Formula  Space group  System  Functional  Near-Fermi-level density of states (DOS, window half-width ≈ 0.4 eV) [states/eV per atom]
La3Rh9B2Ge  P-3m1  neutral Rh vacancy (10-fold site), 30-atom cell  hybrid DFT (HSE06)  0.372
GaAu<sub>5</sub>Sc<sub>6</sub>  Cmmm  -  HISS  0.401
LaMg<sub>4</sub>Ca<sub>3</sub>  P4/mmm  V<sub>Mg</sub><sup>0</sup> center (next to 4 Ca and 4 La), 32-atom supercell  DFT (r2SCAN)  0.902
Mo<sub>2</sub>Hf<sub>2</sub>C<sub>3</sub>Si  P3m1  Fe<sub>Mo</sub> center (site 3 of 4), doped with 8.33% iron  DFT (r2SCAN)  0.385